Simulation summary

According to TASK, a near-interface Si vacancy, SiO₂ on relaxed (001) Si₀.₂₅Ge₀.₇₅ (1.0 Å into the Si0.25Ge0.75 from interface 1, at a site bonded to 1 Ge + 1 O + 2 Si) (remark: one site in one model; shallow levels aren't counted; a nearby site is lower; a lower state of another sort isn't counted; includes a wider rearrangement of the stack; its rebonding leaves an atom further out short of a bond) has a lowest-energy charge state with the Fermi level at the Si₀.₂₅Ge₀.₇₅ valence band edge of 0.00 e and a q (EF at Si₀.₂₅Ge₀.₇₅ CBM) of -2 e.